Calculated properties

Q: What does r²SCAN give for a Bi-on-Y substitution (Bi_{Y}) (site 2 of 2) in Y2ZnO4 (space group C2/m, no. 12) (site fraction 1/8)?
A: The substitutional energy is 6.99 eV.

Q: What does PBEsol give for TiNi4P2 (space group P4_2/mnm, no. 136)?
A: The theoretical bandgap is 0.00 eV.